Calculated properties

r²SCAN run on Cu2Ga2TeS3 (space group C2), (20-1) surface, ending in S over Ga, from the bulk band edges finished: ionization energy = 5.24 eV
r²SCAN+rVV10 run on (013) orthorhombic Ba2ZnS3 surface (space group Pnma), top layer Zn, then Ba, from the bulk band edges finished: ionization energy = 4.49 eV
r²SCAN+rVV10 run on (101) tetragonal AgMg2GaSe4 surface (space group I-42m), top layer half a layer of Ag, then Se, from the bulk band edges finished: ionization energy = 5.98 eV
HSE06 run on (010) orthorhombic Sr2VO4Cl surface (space group Pbcm), top layer Sr, then 2 O, from the bulk band edges finished: ionization energy = 7.02 eV
r²SCAN run on jadeite (NaAlSi2O6), (100) facet, top layer half a layer of NaAl, then O, from the bulk band edges finished: ionization energy = 5.54 eV
r²SCAN+rVV10 run on (001) monoclinic C8H4ClN2OTl surface (space group P21/c), top layer half a layer of H, then Cl, from the bulk band edges finished: ionization energy = 5.80 eV
HSE06 run on TiWO4 (space group P2/m), (001) surface, ending in O over Ti, O, O and W, from the bulk band edges finished: ionization energy = 5.67 eV
r²SCAN run on (10-11) rhombohedral boron carbide surface (space group R-3m), top layer half a layer of B, then B and 2 B, from the bulk band edges finished: ionization energy = 6.04 eV
HSE06 run on SrNiRuO6 (space group C2), (021) surface, ending in 2 O over Ru, from the bulk band edges finished: ionization energy = 6.56 eV
r²SCAN run on (010) monoclinic MgSeO3·2H2O surface (space group P21/c), top layer H (out of OH), then H, O (out of MgSeOH), O, O, MgSeH (out of MgSeOH), O, O (out of OH) and H, from the bulk band edges finished: ionization energy = 7.31 eV
r²SCAN run on BaSeF6 (space group R-3m), (10-10) surface, ending in F over 2 F and BaSe, from the bulk band edges finished: ionization energy = 6.78 eV
HSE06 run on (110) beta-selenium dioxide surface, top layer O, then SeO, from the bulk band edges finished: ionization energy = 8.50 eV
HSE06 run on (100) monoclinic strontium metavanadate surface (space group C2/c), top layer half a layer of O, then O, V, half a layer of O and Sr, from the bulk band edges finished: ionization energy = 9.55 eV
HSE06 run on (100) tetragonal Ag2ZnSiO4 surface (space group I-4), top layer O, then O and Ag2ZnSi, from the bulk band edges finished: ionization energy = 7.52 eV
HSE06 run on CsSi(P2O7)F (space group P21), (001) surface, ending in O over Cs, from the bulk band edges finished: ionization energy = 7.55 eV
r²SCAN run on (001) stannite copper zinc germanium sulfide surface (space group I-42m), top layer half a layer of Cu, then 2 S, from the bulk band edges finished: ionization energy = 4.76 eV
r²SCAN run on CsTa3O6(SeO3)2 (space group P-3m1), (0001) surface, ending in half a plane of Cs over 3 O, from the bulk band edges finished: ionization energy = 5.64 eV
HSE06 run on NbSbF10 (space group P-1), (001) surface, ending in F over F, from the bulk band edges finished: ionization energy = 12.33 eV
HSE06 run on SrCrF6 (space group C2/m), (100) surface, ending in F over 2 F, from the bulk band edges finished: ionization energy = 9.51 eV
HSE06 run on (11-20) rhombohedral ZnAlAsSe surface (space group R3m), top layer ZnAlAsSe, then ZnAlAsSe, from the bulk band edges finished: ionization energy = 5.95 eV
HSE06 run on (10-10) rhombohedral Al7S10 surface (space group R32), top layer S (out of Al3S), then half a layer of S, Al (out of AlS), AlS2, S, S (out of AlS), half a layer of S, 3 Al (out of Al3S) and S, from the bulk band edges finished: ionization energy = 7.10 eV
r²SCAN run on (001) monoclinic Cu2SiSe3 surface (space group Cc), top layer half a layer of Se, then 2 Se, from the bulk band edges finished: ionization energy = 5.62 eV
r²SCAN run on (110) tetragonal BaSrHf2O6 surface (space group I-42m), top layer BaSrO2, then O, from the bulk band edges finished: ionization energy = 4.17 eV
HSE06 run on Tl2HgSnSe4 (space group I-42m), (110) surface, ending in half a plane of Tl over Se, from the bulk band edges finished: ionization energy = 4.49 eV
r²SCAN+U run on (001) orthorhombic CaV2O4 surface (space group C2221), top layer O, then V, from the bulk band edges finished: ionization energy = 4.34 eV
HSE06 run on (121) triclinic C10H12Br10S8 surface (space group P-1), top layer H, then H and C3H2S4Br4, from the bulk band edges finished: ionization energy = 5.95 eV
HSE06 run on (001) orthorhombic zinc diselenite surface (space group Pbcn), top layer Se, then O, from the bulk band edges finished: ionization energy = 6.61 eV
r²SCAN+rVV10 run on (010) orthorhombic KF·2H2O surface (space group Pmc21), top layer FH2, then H, from the bulk band edges finished: ionization energy = 6.17 eV
r²SCAN+rVV10 run on (010) monoclinic C16H14N2O4Pb surface (space group C2/c), top layer 2 O, then 2 H, from the bulk band edges finished: ionization energy = 6.34 eV
HSE06 run on (10-11) rhombohedral Sr4RuO6 surface (space group R-3c), top layer Sr, then O, from the bulk band edges finished: ionization energy = 3.63 eV
r²SCAN run on (110) monoclinic Ca2Sb2O2Se3 surface (space group C2/m), top layer Se, then SbO, from the bulk band edges finished: ionization energy = 4.25 eV
HSE06 run on (100) anti-Ruddlesden-Popper Na4OI2 surface, top layer Na4OI2, then Na4OI2, from the bulk band edges finished: ionization energy = 5.29 eV